Simulation summary

According to r²SCAN+rVV10, the etch step (*NH)2(*O)SiF + HCl(g) → (*NH)2SiClF + *OH (HCl breaking the Si-O back bond; NH in place of two of the site's O neighbours) on α-cristobalite SiO2(101) surface with 4.9 single silanols/nm² (simulation cell of 1.63 nm²) (remark: charges from the smooth valence density) has a net atomic charge of the reacting O in the TS from Bader analysis of -1.57 e, a net atomic charge of the reacting Si in the TS from Bader analysis of 3.13 e, a net atomic charge of the reacting Cl in the TS from Bader analysis of -0.71 e and a net atomic charge of the reacting H in the TS from Bader analysis of 0.69 e.